Computed values

[r2SCAN] Ba2Mg6CuZn (Fm-3m): principal EFG component Vzz at the Ba site = 0.00 ×10²¹ V/m², principal EFG component Vzz at the Mg site = -2.59 ×10²¹ V/m², EFG asymmetry parameter η at the Mg site = 0.00, unsigned quadrupole coupling constant (QCC) of Mg = 12.5 MHz, frequency of the uppermost Mg NQR line = 3.74 MHz, principal EFG component Vzz at the Cu site = 0.00 ×10²¹ V/m²
[r2SCAN] Y3Ag2Zn9 (Immm): principal EFG component Vzz at the Ag site = -4.01 ×10²¹ V/m², EFG asymmetry parameter η at the Ag site = 0.96